reaction RuO(PhEt)* → RuO* + PhEt* on Ru(0001), PhEt: ethylbenzene; harmonic transition-state theory on optB88-vdW//rev-vdW-DF2 (remark: the same calculation in rev-vdW-DF2 missed its lab check on barriers; DFT didn't follow the whole path; an earlier saddle may be higher); decadic logarithm of the forward rate coefficient in s⁻¹ at 200 °C: 5.4; decadic logarithm of the forward rate coefficient in s⁻¹ at 300 °C: 6.7; decadic logarithm of the forward rate coefficient in s⁻¹ at 400 °C: 7.6; lg(k_rev/s⁻¹) at 300 °C, site-normalised, unit coverages: 2.8